Task: estimate the r²SCAN result for CuSnF6 [P-1].
Answer: square root of the per-axis mean-square displacement (MSD) of Cu at 298 K 0.097 angstrom, square root of the per-axis mean-square displacement (MSD) of Sn at 298 K 0.091 angstrom and square root of the per-axis mean-square displacement (MSD) of F at 298 K 0.126 angstrom

Q: What does r²SCAN give for LiBa3SbO6 [R-3c]?
A: The square root of the per-axis mean-square displacement (MSD) of Li at 298 K is 0.210 angstrom, the square root of the per-axis mean-square displacement (MSD) of Ba at 298 K is 0.086 angstrom, the square root of the per-axis mean-square displacement (MSD) of Sb at 298 K is 0.067 angstrom and the square root of the per-axis mean-square displacement (MSD) of O at 298 K is 0.109 angstrom.

Q: What does r²SCAN give for BaSrGeO4 [P212121]?
A: The square root of the per-axis mean-square displacement (MSD) of Ba at 298 K is 0.094 angstrom, the square root of the per-axis mean-square displacement (MSD) of Sr at 298 K is 0.083 angstrom, the square root of the per-axis mean-square displacement (MSD) of Ge at 298 K is 0.071 angstrom and the square root of the per-axis mean-square displacement (MSD) of O at 298 K is 0.113 angstrom.

Q: What does r²SCAN give for Sr2Mn2OSe2F2 [I4/mmm]?
A: The square root of the per-axis mean-square displacement (MSD) of Sr at 298 K is 0.102 angstrom, the square root of the per-axis mean-square displacement (MSD) of Mn at 298 K is 0.115 angstrom, the square root of the per-axis mean-square displacement (MSD) of O at 298 K is 0.141 angstrom, the square root of the per-axis mean-square displacement (MSD) of Se at 298 K is 0.097 angstrom and the square root of the per-axis mean-square displacement (MSD) of F at 298 K is 0.104 angstrom.

Q: What does r²SCAN+rVV10 give for Mg2HgZn2Se5 [I-4m2]?
A: The square root of the per-axis mean-square displacement (MSD) of Mg at 298 K is 0.121 angstrom, the square root of the per-axis mean-square displacement (MSD) of Hg at 298 K is 0.175 angstrom, the square root of the per-axis mean-square displacement (MSD) of Zn at 298 K is 0.125 angstrom and the square root of the per-axis mean-square displacement (MSD) of Se at 298 K is 0.114 angstrom.

Task: estimate the r²SCAN result for Cu3PS4 (copper thiophosphate) [I-42m].
Answer: square root of the per-axis mean-square displacement (MSD) of Cu at 298 K 0.119 angstrom, square root of the per-axis mean-square displacement (MSD) of P at 298 K 0.080 angstrom and square root of the per-axis mean-square displacement (MSD) of S at 298 K 0.090 angstrom

Task: estimate the r²SCAN result for SrAgAs [P-62m].
Answer: square root of the per-axis mean-square displacement (MSD) of Sr at 298 K 0.093 angstrom, square root of the per-axis mean-square displacement (MSD) of Ag at 298 K 0.133 angstrom and square root of the per-axis mean-square displacement (MSD) of As at 298 K 0.093 angstrom

Task: estimate the r²SCAN result for U2RuC2 [I4/mmm].
Answer: square root of the per-axis mean-square displacement (MSD) of U at 298 K 0.063 angstrom, square root of the per-axis mean-square displacement (MSD) of Ru at 298 K 0.081 angstrom and square root of the per-axis mean-square displacement (MSD) of C at 298 K 0.083 angstrom

Task: estimate the r²SCAN+rVV10 result for SrPtSb [P-6m2].
Answer: square root of the per-axis mean-square displacement (MSD) of Sr at 298 K 0.109 angstrom, square root of the per-axis mean-square displacement (MSD) of Pt at 298 K 0.100 angstrom and square root of the per-axis mean-square displacement (MSD) of Sb at 298 K 0.102 angstrom

Q: What does r²SCAN give for cubic KY3F10?
A: The square root of the per-axis mean-square displacement (MSD) of K at 298 K is 0.151 angstrom, the square root of the per-axis mean-square displacement (MSD) of Y at 298 K is 0.070 angstrom and the square root of the per-axis mean-square displacement (MSD) of F at 298 K is 0.106 angstrom.

Task: estimate the r²SCAN+rVV10 result for In(IO3)3 [R-3].
Answer: square root of the per-axis mean-square displacement (MSD) of In at 298 K 0.099 angstrom, square root of the per-axis mean-square displacement (MSD) of I at 298 K 0.109 angstrom and square root of the per-axis mean-square displacement (MSD) of O at 298 K 0.131 angstrom

Q: What does r²SCAN+U give for CeH2CP2O6 [C2/m]?
A: The square root of the per-axis mean-square displacement (MSD) of Ce at 298 K is 0.078 angstrom, the square root of the per-axis mean-square displacement (MSD) of H at 298 K is 0.169 angstrom, the square root of the per-axis mean-square displacement (MSD) of C at 298 K is 0.096 angstrom, the square root of the per-axis mean-square displacement (MSD) of P at 298 K is 0.081 angstrom and the square root of the per-axis mean-square displacement (MSD) of O at 298 K is 0.104 angstrom.